First-principles data

| compound | space group | theory | shear modulus G [GPa] | E-modulus [GPa] |
|---|---|---|---|---|
| PrNaF₄ | No. 1 | r2SCAN+rVV10 | 39 | 99 |
| Co₄NbZr | No. 216 | r2SCAN | 70 | 186 |
| K2NiF4-type dicalcium germanate | - | r2SCAN+rVV10 | 99 | 245 |
| TlHP₂O₇ | No. 14 | r2SCAN+rVV10 | 24 | 62 |
| La₂SrTe₄ | No. 122 | r2SCAN+rVV10 | 27 | 69 |
| HfTi4N | C2/c | r2SCAN | 74 | 189 |
| CoLuB₄ | No. 55 | r2SCAN | 184 | 435 |
| Sn₃Ca | No. 221 | r2SCAN+rVV10 | 28 | 71 |
| Co6Pd5 | P-1 | r2SCAN | 46 | 127 |
| LiRb₂AsO₄ | No. 36 | r2SCAN | 14 | 37 |
| Sn₂Pt₃ | No. 194 | r2SCAN | 31 | 87 |
| MnLaSrSbO₆ | No. 4 | r2SCAN+U | 64 | 167 |
| AlAsO4 | P3121 | r2SCAN | 27 | 64 |
| V₂SiO₅ | No. 2 | r2SCAN | 85 | 217 |
| ZrCu₄Te₄ | No. 121 | r2SCAN+rVV10 | 29 | 76 |
| SrCaMgSi2O7 | P21 | r2SCAN+rVV10 | 46 | 119 |
| γ-brass Cd₈Au₅ | - | r2SCAN | 33 | 88 |
| InPd₃Sc₄ | No. 229 | r2SCAN | 39 | 104 |
| VBiSrO₅ | No. 61 | r2SCAN+U | 33 | 85 |
| Zr₄C₂O | No. 12 | r2SCAN | 108 | 268 |
| Tc3Mn4Ga2 | P-1 | r2SCAN | 58 | 153 |
| Ca3Cu2Al7 | R-3m | r2SCAN | 53 | 128 |
| ReCd₈Hg₇Te₈S₈ | No. 1 | r2SCAN+rVV10 | 12 | 34 |
| BiAgOSe | No. 129 | r2SCAN+rVV10 | 38 | 98 |